DFT results

[PBEsol on HSE06 geometries] MgO, substitutional zirconium on the magnesium site (Zr_Mg), charge 0, spin 1, about D4h symmetry, nucleus: Mg with 6 O at 2.10 to 2.13 Å, 3.0 Å from the atom with the most spin, mean of 8 alike (remark: a mean over unlike nuclei or directions; the isotropic part lacks core polarization): isotropic part of the ²⁵Mg hyperfine tensor = -0.94 MHz, b(²⁵Mg) = (A∥ − a)/2 = -0.18 MHz